FeMnPt3Ni4 (Imm2) | PBEsol | energy of mixing ΔE_mix (reference states: FePt4Ni4 and FeMn4Ni4, both in space group I4/mmm) -34.20 meV atom⁻¹ | Poisson's ratio (Hill) 0.305 | isotropic aggregate V_P 5.013 km s⁻¹ | transverse sound velocity v_t of the polycrystalline aggregate 2.654 km s⁻¹ | θ_D^el 381.9 K
ScInSb2Te6 (Imm2) | SG4 | ΔH_f -0.29 eV per atom
Pb2Fe2OS2F2 (I4/mmm), -3% biaxial strain in the (001) plane, other dimensions held | HSE06 | magnetization M 0.89 μ_B/atom
BeHF (I212121), -3% biaxial strain in the (100) plane, other dimensions held | PET-MAD-S 1.6 (machine-learned potential) | energy relative to the unstrained structure 4.133 meV atom⁻¹ | direction-averaged in-plane stress σ_ip (positive for tension) -2.205 GPa
orthorhombic tridymite (silica) (C2221), -1% uniaxial strain along [001] | MACE-MPA-0 (machine-learned potential) | energy relative to the unstrained structure 0.330 meV atom⁻¹ | stress along the uniaxial loading direction (positive for tension) -0.655 GPa
half-Heusler TiPtGe (F-43m), +1.6% biaxial strain in the (001) plane | AM05 | energy relative to the unstrained structure 5.067 meV atom⁻¹ | direction-averaged in-plane stress σ_ip (positive for tension) 2.903 GPa
Al5P3Sb2 (R3m) | PET-OMAD-S (machine-learned potential) | K_0 67 GPa
Cu3Te (Pm-3m) | r2SCAN | mean density of states in a window of roughly ±0.2 eV centred on E_F 0.181 states/eV per atom | ⟨v_F⟩ 10.38 10⁵ m/s | Drude plasma energy ħω_p averaged over directions 6.260 eV | orientationally averaged ρλ figure of merit 14.41 10⁻¹⁶ Ω m²
Y3Sc2AlN6 (C2/m) | HSE06 | ΔH_f -1.67 eV per atom
Au3BiTe4 (C2/m) | r²SCAN+SOC (remark: doubtful: it includes the strain energy of another functional's geometry) | ΔH_f -0.06 eV per atom
Zn2Si2P2SbAs (C2) | r2SCAN | harmonic mean of the directional hole effective masses 0.217 m_e | highest phonon frequency at q = 0 for the cell used in the calculation 441.7 cm⁻¹ | energy of mixing ΔE_mix (reference states: ZnSiPAs and ZnSiPSb, both in space group I212121) 5.186 meV atom⁻¹
LiZnPO4 (I-4), +1% uniaxial strain along [100] | r²SCAN+D3(BJ)-ATM | one-third of the trace of the high-frequency dielectric tensor 2.593 | static refractive index n(0) averaged over directions 1.610